We ran r2SCAN on the (100) surface of Nb7Ru (space group I4/mmm) (4.6 Å film) and found that its ⟨dNN⟩ is 2.646 angstrom, its geometric slab thickness excluding atomic radii is 2.582 angstrom and its shortest interatomic contact is 2.534 angstrom.
When a (100)-oriented surface of YScSb2 (space group Pmmn, no. 59) (film 8.4 angstroms in thickness) is calculated with r2SCAN, the ⟨dNN⟩ is 2.897 angstrom, the geometric slab thickness excluding atomic radii is 6.789 angstrom and the shortest interatomic contact is 2.787 angstrom.
We ran r2SCAN on a (010)-oriented surface of Mn3ReO6 (space group P21/c, no. 14) (film 5.2 angstroms in thickness) (remark: not the ground state) and found that its ⟨dNN⟩ is 1.883 angstrom, its geometric slab thickness excluding atomic radii is 6.374 angstrom and its shortest interatomic contact is 1.689 angstrom.
When a (110) surface slab of ErPd2Sn (t ≈ 9 Å, outermost Er atoms replaced with Li) is calculated with PBEsol, the ⟨dNN⟩ is 2.663 angstrom, the distance between the outermost atomic planes is 7.782 angstrom and the substituent–host NN distance in the slab is 2.586 angstrom.
We ran r2SCAN on a (010)-oriented surface of Au6Ag5Ge (space group C2/m, no. 12) (film 4.3 angstroms in thickness) and found that its ⟨dNN⟩ is 2.818 angstrom, its geometric slab thickness excluding atomic radii is 2.822 angstrom and its shortest interatomic contact is 2.786 angstrom.
We ran r2SCAN on a (010)-oriented surface of HfZr2TiN4 (space group C2/m, no. 12) (film 7.9 angstroms in thickness) and found that its ⟨dNN⟩ is 2.113 angstrom, its geometric slab thickness excluding atomic radii is 6.466 angstrom and its shortest interatomic contact is 1.975 angstrom.
When a (110) surface slab of ThSb (t ≈ 11 Å, outermost Th atoms replaced with Ce) is calculated with PBEsol, the ⟨dNN⟩ is 3.236 angstrom, the distance between the outermost atomic planes is 8.304 angstrom and the substituent–host NN distance in the slab is 3.179 angstrom.
We ran r2SCAN on a (101)-oriented surface of Mg2Sn5 (space group P4/mbm, no. 127) (film 7.7 angstroms in thickness) and found that its ⟨dNN⟩ is 2.980 angstrom, its geometric slab thickness excluding atomic radii is 7.327 angstrom and its shortest interatomic contact is 2.862 angstrom.